Calculated properties

compound & space group & system & theory & closest bismuth–cadmium distance, charge state +1 [Å] & displacement of Bi from the lattice site in charge state +1 [Å] & closest bismuth–cadmium distance, charge state 0 [Å] & displacement of Bi from the lattice site in charge state 0 [Å] \\
\hline
zinc-blende CdTe & F-43m & Bi on Te's site & HSE06 & 2.88 & 0.08 & 2.81 & 0.02 \\